Calculations on the surface reaction MoO(NH)Cl(ads) + H(ads) → MoO(NH)(ads) + HCl(ads) on Mo/N-terminated β-Mo2N(001) with RPBE//rev-vdW-DF2 (remark: this method puts whole depositions too far uphill) yield a reaction energy (each species adsorbed separately) of 1.43 eV.

Calculations on the reaction acac* → CH3C(CH)O* + CH3CO* on Ru(10-15) (acac: acetylacetonate) with optB88-vdW//rev-vdW-DF2 (remark: not checked against measurements) yield a reaction energy (each species adsorbed separately) of 0.14 eV.